corundum (Al2O3), Si_Al-V_Al pair, charge -1, spin 1/2, about C1 symmetry, nucleus: Al with 6 O at 1.86 to 1.94 Å, 1.89 Å from the atom with the most spin by r2SCAN on HSE06 geometries (remark: the isotropic part lacks core polarization) -> isotropic hyperfine parameter a for ²⁷Al -18.8 MHz, axial part b of the aluminum-27 hyperfine interaction (A∥ = A_iso + 2b) 0.87 MHz